Simulation summary

orthorhombic O5 Tb2 Ti1 in #62 by r2SCAN shifted to the HSE06 gap -> n∞ 1.98, optical dielectric constant 3.91, RI at 589 nm 2.01, long-wavelength refractive-index anisotropy 0.021, birefringence (λ = 589 nm) 0.023, Abbe number Vd 38
triclinic Ca2 Cr1 Mn1 O6 in #2 by r2SCAN+U shifted to the HSE06 gap -> n∞ 2.58, optical dielectric constant 6.65, RI at 589 nm 3.23, long-wavelength refractive-index anisotropy 0.183, birefringence (λ = 589 nm) 0.702, direct optical absorption onset E_onset at 1 μm⁻¹ 2.06 eV
triclinic C18H15ClN2 in #2 by r2SCAN+rVV10 shifted to the HSE06 gap -> n∞ 1.90, optical dielectric constant 3.62, RI at 589 nm 2.03, long-wavelength refractive-index anisotropy 0.613, birefringence (λ = 589 nm) 0.812, direct optical absorption onset E_onset at 1 μm⁻¹ 3.19 eV
tetragonal Cl1 Mo1 O4 Sc1 in #129 by r2SCAN shifted to the HSE06 gap -> n∞ 1.93, optical dielectric constant 3.72, RI at 589 nm 1.98, long-wavelength refractive-index anisotropy 0.013, birefringence (λ = 589 nm) 0.017, Abbe number Vd 26
orthorhombic Ba1 Mn1 Se3 Sr1 in #62 by r2SCAN+rVV10 shifted to the HSE06 gap -> n∞ 2.33, optical dielectric constant 5.42, RI at 589 nm 2.47, long-wavelength refractive-index anisotropy 0.003, birefringence (λ = 589 nm) 0.008, direct optical absorption onset E_onset at 1 μm⁻¹ 3.04 eV
monoclinic C5H13NO in #14 by r2SCAN+rVV10 shifted to the HSE06 gap -> n∞ 1.56, optical dielectric constant 2.45, RI at 589 nm 1.58, long-wavelength refractive-index anisotropy 0.017, birefringence (λ = 589 nm) 0.018, Abbe number Vd 71
orthorhombic O4 Rb1 S1 Tl1 in #63 by r2SCAN shifted to the HSE06 gap -> n∞ 1.71, optical dielectric constant 2.93, RI at 589 nm 1.74, long-wavelength refractive-index anisotropy 0.015, birefringence (λ = 589 nm) 0.019, Abbe number Vd 37
orthorhombic Cl1 O3 Sr1 V1 in #62 by r2SCAN shifted to the HSE06 gap -> n∞ 2.01, optical dielectric constant 4.05, RI at 589 nm 2.07, long-wavelength refractive-index anisotropy 0.123, birefringence (λ = 589 nm) 0.149, Abbe number Vd 23
tetragonal Mn1 Se5 Sn4 in #79 by r2SCAN+rVV10 shifted to the HSE06 gap -> n∞ 4.59, optical dielectric constant 21.1, RI at 589 nm 5.46, long-wavelength refractive-index anisotropy 0.204, birefringence (λ = 589 nm) 0.240, direct optical absorption onset E_onset at 1 μm⁻¹ 0.78 eV
AcNiReO6 in P312 by r2SCAN+U shifted to the HSE06 gap -> n∞ 2.29, optical dielectric constant 5.24, RI at 589 nm 2.46, long-wavelength refractive-index anisotropy 0.074, birefringence (λ = 589 nm) 0.134, direct optical absorption onset E_onset at 1 μm⁻¹ 2.41 eV
Ra4SeS3 in Cmmm by r2SCAN+rVV10 shifted to the HSE06 gap -> n∞ 2.11, optical dielectric constant 4.43, RI at 589 nm 2.20, long-wavelength refractive-index anisotropy 0.001, birefringence (λ = 589 nm) 0.001, Abbe number Vd 14
monoclinic Ge1 I4 Sr1 in #12 by r2SCAN+rVV10 shifted to the HSE06 gap -> n∞ 2.28, optical dielectric constant 5.21, RI at 589 nm 2.44, long-wavelength refractive-index anisotropy 0.085, birefringence (λ = 589 nm) 0.119, Abbe number Vd 10
monoclinic Cl1 Mn1 O4 Tc1 in #12 by r2SCAN+U shifted to the HSE06 gap -> n∞ 2.04, optical dielectric constant 4.16, RI at 589 nm 2.19, long-wavelength refractive-index anisotropy 0.025, birefringence (λ = 589 nm) 0.065, direct optical absorption onset E_onset at 1 μm⁻¹ 2.42 eV
orthorhombic Be1 H3 O5 P1 in #33 by r2SCAN shifted to the HSE06 gap -> n∞ 1.55, optical dielectric constant 2.41, RI at 589 nm 1.56, long-wavelength refractive-index anisotropy 0.053, birefringence (λ = 589 nm) 0.054, Abbe number Vd 95
monoclinic Ba2 Cu2 Pu1 S5 in #12 by r2SCAN shifted to the HSE06 gap -> n∞ 2.74, optical dielectric constant 7.52, RI at 589 nm 2.68, long-wavelength refractive-index anisotropy 0.422, birefringence (λ = 589 nm) 0.247, direct optical absorption onset E_onset at 1 μm⁻¹ 1.28 eV
monoclinic Bi1 O14 P4 Ta1 in #14 by r2SCAN shifted to the HSE06 gap -> n∞ 1.69, optical dielectric constant 2.84, RI at 589 nm 1.71, long-wavelength refractive-index anisotropy 0.039, birefringence (λ = 589 nm) 0.045, Abbe number Vd 35